DFT results

Compound  Symmetry  Theory  Pu–Cl nearest-neighbor distance [Å]  Sn–Cl nearest-neighbor distance [Å]  Cs–Cl nearest-neighbor distance [Å]
cesium plutonium tin chloride CsPuSnCl<sub>6</sub>  C2, no. 5  r2SCAN+rVV10  2.70  2.74  3.43